r2SCAN+U run on CuPdO2 in Pmna, temperature: 300 (remark: without scattering by spins) finished: r2SCAN+U Boltzmann-transport lattice thermal conductivity κl along the highest-κ direction at 300 K = 63.00 W/(m·K), orientation-averaged κph at 300 K with all elements monoisotopic (Boltzmann transport, r2SCAN with a Hubbard U correction) = 63.78 W/(m·K), lattice thermal conductivity along the a axis at 300 K from the Boltzmann transport equation with r2SCAN+U = 58.50 W/(m·K), b-axis lattice thermal conductivity κl at T = 300 K from Boltzmann transport theory at the r²SCAN+U level = 58.40 W/(m·K), κph ∥ c (300 K, BTE, r2SCAN with Hubbard U) = 63.00 W/(m·K)
r2SCAN+U run on mullite-type BiMn2O5, temperature: 300 (remark: without scattering by spins) finished: r2SCAN+U Boltzmann-transport lattice thermal conductivity κl along the highest-κ direction at 300 K = 5.79 W/(m·K), orientation-averaged κph at 300 K with all elements monoisotopic (Boltzmann transport, r2SCAN with a Hubbard U correction) = 5.28 W/(m·K), lattice thermal conductivity along the a axis at 300 K from the Boltzmann transport equation with r2SCAN+U = 4.43 W/(m·K), b-axis lattice thermal conductivity κl at T = 300 K from Boltzmann transport theory at the r²SCAN+U level = 5.52 W/(m·K), κph ∥ c (300 K, BTE, r2SCAN with Hubbard U) = 5.79 W/(m·K)
r2SCAN+U run on MgNiO2 in P4/mmm, temperature: 300 (remark: without scattering by spins) finished: r2SCAN+U Boltzmann-transport lattice thermal conductivity κl along the highest-κ direction at 300 K = 46.80 W/(m·K), orientation-averaged κph at 300 K with all elements monoisotopic (Boltzmann transport, r2SCAN with a Hubbard U correction) = 48.05 W/(m·K), lattice thermal conductivity along the a axis at 300 K from the Boltzmann transport equation with r2SCAN+U = 46.80 W/(m·K), b-axis lattice thermal conductivity κl at T = 300 K from Boltzmann transport theory at the r²SCAN+U level = 46.80 W/(m·K), κph ∥ c (300 K, BTE, r2SCAN with Hubbard U) = 42.66 W/(m·K)
r2SCAN+U run on Ba2CuUO6 in I4/m, temperature: 300 (remark: without scattering by spins) finished: r2SCAN+U Boltzmann-transport lattice thermal conductivity κl along the highest-κ direction at 300 K = 2.30 W/(m·K), orientation-averaged κph at 300 K with all elements monoisotopic (Boltzmann transport, r2SCAN with a Hubbard U correction) = 2.17 W/(m·K), lattice thermal conductivity along the a axis at 300 K from the Boltzmann transport equation with r2SCAN+U = 2.30 W/(m·K), b-axis lattice thermal conductivity κl at T = 300 K from Boltzmann transport theory at the r²SCAN+U level = 2.30 W/(m·K), κph ∥ c (300 K, BTE, r2SCAN with Hubbard U) = 1.88 W/(m·K)